Calculated properties

Task: estimate the r²SCAN result for an O atom (bonded to 2 Ga and 1 Zn; 3.70 Å from the defect) at interstitial H (charge -1; as H on metal; nearest metals Zn at 1.6 Å, Zn at 1.7 Å, In at 3.3 Å, Zn at 3.4 Å and Zn at 3.4 Å) in InGaZnO$_{4}$ in a low-density amorphous state at 5.24 g/cm³ (remark: such values missed their lab check; a learned potential made the glass; usually not the lowest form at this charge).
Answer: ¹⁷O quadrupolar coupling constant C_Q 5.34 MHz and quadrupole asymmetry parameter η 0.63

Task: estimate the rev-vdW-DF2//r2SCAN+rVV10 result for the reaction O-Sn(NMe2)3* → O-SnH(NMe2)2* + MeN=CH2 (β-hydride elimination; following O-H* + Sn(NMe2)4 → O-Sn(NMe2)3* + HNMe2; the grafted Sn is bonded to one O of the surface) on alpha-cristobalite SiO$_{2}$ (101) surface, single silanol coverage 4.9 /nm² (periodic surface cell, 1.63 nm²) (remark: not checked against measurements; other bonds change too).
Answer: reaction energy to the separated products 1.27 eV, reaction energy, final state = products on the surface before desorption 0.40 eV and desorption energy E$_{des}$ (gaseous product) 0.87 eV